Simulation summary

Mg2GeHfO6 (R3) by mBJ -> CBM effective mass 0.61 m_e
ordered PbZr0.5Ti0.5O3 (#160), +1% biaxial strain in the (0001) plane, other dimensions held by mBJ -> CBM effective mass 1.79 m_e